Simulation summary

formula & symmetry & system & method & remark & result \\
\hline
c-[CCHCHCHCH]* + O* → c-[CCCHCHCH]* + OH* on Rh(100) & - & - & optB88-vdW//rev-vdW-DF2 & the same calculation in rev-vdW-DF2 missed its lab check & E_a relative to separately adsorbed reactants 1.21 eV \\
wurtzite GaN & - & Ga–B complex (Gaᵢ–B_Ga), charge +1, Cs symmetry, local vibrational mode: the highest of 2, mainly a stretch of N-B & RPBE at r2SCAN's lattice & - & harmonic frequency 1750 cm^-1 \\
the reaction Si2Cl6* → SiCl2SiCl3* + Cl* on Si-terminated tetragonal MoSi2(112) precovered with 2.4 (CH3)3CN per nm² & - & 1.65 nm² cell & RPBE//rev-vdW-DF2 & the barrier may be too low, as DFT didn't follow the whole path; the reactant is unbound in this method, so this means little & forward activation barrier from the adsorbed reactant 0.83 eV \\
monoclinic Ga₂O₃ & - & H–Ge complex (Hᵢ–Ge_Ga), charge 0, on the Ga site with 4 O at 1.84 to 1.87 Å, atom: Ge with 1 H at 1.57 Å and 4 O at 1.82 to 1.87 Å, part of the defect & r²SCAN & - & QTAIM atomic charge of Ge in the ground state 2.31 e \\
pristine Nb(110) & - & ordered monolayer of the carboxylic acid C13H26O2 (R-COOH → RCOO* + ½ H2, R = dodecyl), 3.72 molecules/nm², 2 per cell & optB88-vdW on rev-vdW-DF2 geometries & this kind of calculation missed its lab check; such changes were mostly too negative; noisy by about 0.05 eV; a carboxylate has bent over, and binds through its carbon too & work function shift ΔΦ on coating -0.97 eV \\
SiHCl₃* dissociation to SiHCl₂* and Cl* on the Ni/Si-terminated NiSi(111) surface at a preadsorbed Ni coverage of 7.8 nm⁻² & - & surface cell area 1.16 nm² & optB88-vdW//rev-vdW-DF2 & not checked against measurements; an adsorbed state may be short-lived; it may split as it lands & energy change of the surface reaction, each species adsorbed on its own -1.12 eV \\
monoclinic HfO₂ & - & S–Mg complex (SO–MgHf), charge -1, spin 1/2, on the O site with 3 Hf at a mean 2.08 Å, about C1 symmetry, nucleus: O with 2 Hf at 2.05 Å, 1 Mg at 2.21 Å and 1 S at 2.31 Å, 2.31 Å from the atom with the most spin & PBEsol on HSE06 geometries & this charge is never the stable one & isotropic hyperfine interaction with the oxygen-17 nucleus -53.4 MHz; A_dip(¹⁷O) (A∥ = A_iso + 2A_dip) -48.0 MHz; ¹⁷O nuclear quadrupole coupling e²Qq/h -4.24 MHz; atomic spin population (Voronoi partitioning) 0.305 electrons \\
nitrogen vacancy with an added oxygen atom near the interface of Si₃N₄ deposited on the polar faces of GaN & - & a-Si₃N₄/GaN(0001) Ga-face, interface 1, 1.2 Å into the a-Si₃N₄ & HISS & one site in one model; not checked against measurements & passivation energy ΔE_pass w.r.t. molecular O₂ at E_F − E_VBM = E_g/2 in GaN (< 0 if exothermic) -6.54 eV; passivation reaction energy (negative if exothermic) from H2O, releasing H2 (Fermi level at mid-gap of GaN) -3.78 eV \\
dissociation of adsorbed H₂O into adsorbed OH and H on I-precovered Mo(321) (6.3 I atoms per nm²) & - & surface cell area 1.11 nm² & rev-vdW-DF2 & this method missed its lab check on clean surfaces' barriers; any barrier to entering the layer is left out & saddle-point energy with respect to the gaseous reactant -0.17 eV \\
α-quartz SiO₂(101̄0) terminated by vicinal silanols at 7.6 per nm² & - & reaction O-H* + WF6 → O-WF5* + HF (first ligand exchange), 1.31 nm² surface cell & transition-state theory on r2SCAN+rVV10 & this method missed its lab check on barriers & common logarithm of the rate constant in s⁻¹ for the adsorbed reactant to cross the barrier at 300 °C 6.9; common logarithm of the rate constant in s⁻¹ for the adsorbed reactant to cross the barrier at 400 °C 7.5 \\
H dissociation step SiH₃N(C(CH₃)(NCH(CH₃)₂))(CH(CH₃)₂)(ad) → SiH₂N(C(CH₃)(NCH(CH₃)₂))(CH(CH₃)₂)(ad) + H(ad) on the Co/Si-terminated CoSi(100) slab & - & - & optB88-vdW//rev-vdW-DF2 & the same calculation in rev-vdW-DF2 missed its lab check; a lower, chelated state may have been missed; it probably has a faster way to split & forward activation barrier from the adsorbed reactant 0.50 eV \\
gaseous MoOCl(NEtMe) & - & name: chloro(ethylmethylamido)oxomolybdenum & CCSD(T)//ωB97X-D3(BJ) & not checked against measurements; a ground state's spin is unsure & IE_v 7.68 eV; adiabatic ionization potential 7.21 eV; vertical electron affinity (VEA) 1.18 eV; AEA 1.37 eV \\
amorphous In-Ga-Zn-O (In:Ga:Zn = 3:2:1) & - & O atom (bonded to 1 In, 2 Ga and 1 Zn; 3.40 Å from the defect) at interstitial H (charge +1; as a hydroxyl; nearest metals Zn at 2.4 Å, In at 2.6 Å, Zn at 2.8 Å, Ga at 3.2 Å and Ga at 3.4 Å) & LAK on r2SCAN geometries & such values missed their lab check; a learned potential made the glass & nuclear quadrupole coupling constant C_Q of ¹⁷O 2.33 MHz \\
β-Si₃N₄ & - & interstitial Ir (Irᵢ), charge 0, spin 1/2, about C1 symmetry, nucleus: Ir with 3 N at 2.23 to 2.43 Å and 1 Si at 2.34 Å, part of the defect and with the most spin & HSE & transition-metal guests' couplings missed their lab check; much of the isotropic part may be the PAW potential's error; the PAW potential made test molecules' isotropic parts too large; the orbital term is left out, and may be large; the isotropic part lacks core polarization; in a test radical the isotropic part was over 25% off the all-electron value & ¹⁹³Ir isotropic hyperfine parameter a 114 MHz \\
P21/c-ZrO₂ & - & epitaxial constraint: polar phase (011), biaxial strain -2%, orientation chosen by lowest energy for this phase & GGA-PBEsol & not checked against measurements & relative energy with respect to the ferroelectric Pca2_1 film -43.5 meV per formula unit \\
cubic Ru & Fm3̄m, No. 225 & relaxed [111] tensile loading at a fixed hydrostatic pressure of 8 GPa, with the pressurized crystal as the stress and strain reference & r²SCAN & - & transverse strain ε_⊥ orthogonal to [11̄0] and the load under an applied tensile strain of 1% -0.2 %; transverse strain ε_⊥ orthogonal to [11̄0] and the load under an applied tensile strain of 2.5% -0.5 % \\
trigonal Ta₂C & P3̄m1, No. 164 & Pd diffusing by the vacancy mechanism, substitutional on the Ta site, paired with a Ta vacancy, chemical potentials limited by the elemental phases or spontaneous vacancy formation, competing compounds neglected & RPBE on r2SCAN geometries & the same calculation in r2SCAN missed its lab check; diffusion in real samples may be far faster & Ta-rich activation energy for diffusion via equilibrium vacancies 7.50 eV; C-rich activation energy for diffusion via equilibrium vacancies 6.51 eV \\
rutile SnO₂(110), hydroxylated with 4.7 terminal OH/nm² and 4.7 bridging OH/nm² & - & reaction O-InMe(dmp)* + H2O → O-In(OH)(dmp)* + CH4 (co-reactant's ligand exchange; following O-H* + InMe2(dmp) → O-InMe(dmp)* + CH4; the grafted In is bonded to two OH of the surface; dmp = 3-dimethylaminopropyl), 1.29 nm² surface cell & HSE06-D3(BJ)//r2SCAN+rVV10 & not checked against measurements; sensitive to the slab's thickness & pre-reaction adsorption energy, negative when bound -0.71 eV; E_rxn (separated products vs. separated reactants) -0.84 eV; ΔE_rxn from the separated reactants to the adsorbed products, prior to desorption -1.07 eV; E_des of the gaseous product 0.23 eV \\
sapphire (Al₂O₃) & - & O–La complex (Oᵢ–La_Al), q = -1, S = 1/2, approximately C1 symmetry & PBEsol on HSE06 geometries & this charge is never the stable one & spin population summed over all Al atoms -0.01 electrons; spin population summed over all La atoms 0.01 electrons; spin population summed over all O atoms 1.00 electrons \\
bare CoSi2(111), ending in a Si-Co-Si trilayer & - & ordered monolayer of the thiol C12H26S (R-SH → RS* + ½ H2, R = dodecyl), 3.28 molecules/nm², 2 per cell & r2SCAN+rVV10 on rev-vdW-DF2 geometries & not checked against measurements & monolayer formation energy per molecule from the uncoated substrate and the vapor (negative values favorable) -2.45 eV; substrate work function before coating 5.34 eV \\
Si-I & - & Cr–Au complex (Crᵢ–Au_Si), charge 0, spin 3/2, about C3v symmetry, nucleus: Si with 3 Si at 2.35 to 2.36 Å, 1 Au at 2.50 Å and 1 Cr at 2.69 Å, 2.69 Å from the atom with the most spin, mean of 3 alike & HSE & may be spin-contaminated; sensitive to the k-mesh; the isotropic part lacks core polarization & ²⁹Si isotropic hf coupling (A_xx + A_yy + A_zz)/3 47.7 MHz; axial spin-dipolar term b of the ²⁹Si A-tensor (A∥ = a_iso + 2b) 7.47 MHz \\
pristine Cu(111) & - & Si atom (in a molecule with no bond to the surface; bonded to C and 3 Cl) of intact adsorbed Si(nPr)Cl3, θ = 1.14 nm⁻² & r2SCAN ΔSCF on r2SCAN+rVV10 geometries & not checked against measurements; at best metastable, as a reacted form is lower & initial-state part of the Si 2p3/2 shift (relative to Si bonded to C and 3 Cl in gaseous Si(nPr)Cl3, after adding the adsorbate-free surface's work function) 0.72 eV \\
clean InAs (110) & - & reaction Mg (adatom) + In (top layer) → Mg (top layer) + In (adatom) (incorporation of an adatom), 1.57 nm² surface cell & r2SCAN+rVV10 & not checked against measurements; includes a rearrangement of the surface & E_incorp (negative if energetically favourable) -0.71 eV \\
SiMe3(NMe2) adsorbed on bare tetragonal SrTiO3(001), TiO2-ended & - & molecular adsorption, coverage 0.83 nm⁻² & HSE06-D3//r2SCAN+rVV10 & not checked against measurements; the real surface's reconstruction is left out; at best metastable, as a reacted form is lower in r2SCAN+rVV10 & adsorption energy, defined as E(adsorbate/surface) − E(surface) − E(free adsorbate) -1.81 eV \\
an O vacancy with added 2 H near the interface of HfO2 on Si(001) & - & 1.1 Å into the amorphous HfO2 from interface 1, the upper (001) face of Si against HfO2 & HSE & one site in one model; this method missed its lab check & +2/0 CTL with respect to the VBM of Si 0.98 eV \\
hydrogenated amorphous silicon carbide (SiC:H) with 42% H (modelled as Si40C44H60) & - & reaction Si-H + HBr → Si-Br + H2 of one molecule with one Si-H bond, at one 1.49 Å bond picked for a low product, with the attacked Si bonded to 1 H and 3 C, and the leaving H to 1 Si & rev-vdW-DF2 on r2SCAN+rVV10 geometries & the same calculation in r2SCAN+rVV10 missed its lab check on reaction energies; the glass is a bond-switching model & final-state energy relative to the free reactant molecule and pristine glass (by-product in the gas phase, negative if exoergic) -1.07 eV \\
amorphous In-Ga-Zn-O (In:Ga:Zn = 1:3:6) & - & Zn atom (bonded to 4 O at 1.95 to 2.16 Å), no defects, quench #5 & r2SCAN with semicore states & such values missed their lab check; a learned potential made the glass & ⁶⁷Zn quadrupole coupling constant (C_Q) 23.1 MHz \\
cubic W & Pm3̄n, No. 223 & one carbon atom captured by a single vacancy, minimum-energy V_W site, C neighbors: 6 W & r2SCAN+rVV10 on rescaled r2SCAN geometries & not checked against measurements & vacancy trapping energy of interstitial carbon neglecting zero-point energy (positive when trapping is favorable) 1.91 eV; energy released when the vacancy captures an interstitial C atom (positive if exothermic, with r²SCAN zero-point correction) 1.94 eV \\
amorphous indium zinc oxide with an atomic In:Zn ratio of 1:5 & - & O atom (bonded to 4 Zn; 3.18 Å from the defect) at an O vacancy holding two H (charge +2; as one H on metal and a hydroxyl; the missing O was bonded to 2 In and 2 Zn; nearest metals Zn at 1.9 Å, Zn at 1.9 Å, In at 2.6 Å, In at 2.9 Å and Zn at 3.3 Å) & HSE06 on r2SCAN geometries & such values missed their lab check; a learned potential made the glass & nuclear quadrupole coupling constant C_Q of ¹⁷O -1.79 MHz \\
amorphous Ga-Zn oxide (Ga:Zn = 5:1) & - & O atom (bonded to 3 Ga; to 4 Ga without the defect; 3.06 Å from the defect) at interstitial H (charge -1; as a hydroxyl; nearest metals Ga at 2.3 Å, Ga at 2.5 Å, Ga at 2.6 Å, Zn at 2.7 Å and Ga at 2.9 Å) & r²SCAN & such values missed their lab check; a learned potential made the glass; metals trap two of the electrons & nuclear quadrupole coupling constant C_Q of ¹⁷O -5.28 MHz; η_Q 0.69 \\
Cu(P(CH3)3)Cp adsorbed on Al/Cu-terminated θ-CuAl2(101) & - & - & rev-vdW-DF2 & this method missed its lab check; a bond is so stretched that an adsorbate may be little more than its pieces; some starts fell apart, so it may be short-lived & formation energy (against Cu(P(CH3)3)Cp(g)) -1.72 eV; formation energy referenced to solid Cu and gas-phase CH₄, PH₃ and H₂ 5.98 eV \\
initially bare bixbyite Y₂O₃(111) carrying 6.2 substitutional S per nm² on O sites & - & 1.94 nm² surface cell & r2SCAN+rVV10 & a rebuilt layer, which a real surface needn't reach; from a provisional projection & average S–Y ICOHP of added S bonded to 3 Y -3.62 eV; mean ICOBI per S–Y bond, added S with 3 Y neighbors 0.66 \\